Calculated properties

Within r2SCAN, a (11-20)-oriented surface of Y₄Ag₂InGa (#166) (10.2 Å thin film) is found to have an E_surf of 1.08 J m-2.

A neutral Ir vacancy (7-fold site) in La3Ir7Cu2 (C2/m) (36-atom cell, from the pure elements) was studied in PET-OMat-S (machine-learned potential), where its E_f equals 1.69 eV.

Within PBEsol, Y substituting for Sr (next to 6 P and 8 Pd) in Sr2Pd3P3 (Immm) (1 in 8) is found to have a density of states within about 0.4 eV of the Fermi energy of 0.344 states/eV per atom.

A (010)-oriented surface of YScO₄ (#8) (7.1 Å thin film) was studied in PBEsol, where its EA equals 1.49 eV.

A (100)-oriented surface of AlBiO₄ (#65) (6.5 Å thin film) was studied in vdW-DF3-opt2, where its EA equals 7.31 eV.

LaZnC (#12) was studied in HSEsol, where its density of states within about 0.4 eV of the Fermi energy equals 0.568 states/eV per atom.

A (100)-oriented surface of BaIrGe (#129) (8.4 Å thin film) was studied in HSE06 (remark: doubtful), where its density of states within about 0.2 eV of the Fermi energy equals 0.344 states/eV per atom.

A Ti-for-Sc substitution in Sc₂Rh₅B₂Ge (#127) (site fraction 1/8) was studied in optPBE-vdW, where its density of states within about 0.4 eV of the Fermi energy equals 0.323 states/eV per atom.

Within PBEsol, a (100)-oriented surface of ScTaO₄ (#31) (7.8 Å thin film) is found to have an E_vac − E_VBM of 7.45 eV.

Within r²SCAN+D3(BJ), GaAl₂PAs₂ (#71) is found to have a density of states within about 0.2 eV of the Fermi energy of 0.378 states/eV per atom.

A Zn-for-Cd substitution in Cd₂GeAs₄ (#62) (site fraction 1/8) was studied in HSEsol, where its theoretical max. energy gap near E_F equals 0.661 eV and its theoretical ε(lowest unoccupied) − ε(highest occupied) equals 0.661 eV.

A neutral Cr antisite on the Ti site (site 3 of 4) in WTi₈CrC₁₀ (#12) (40-site supercell, all Δμ = 0 relative to the elemental phases) was studied in optB88-vdW (remark: doubtful: it includes the strain energy of another functional's geometry), where its E_f equals 2.23 eV.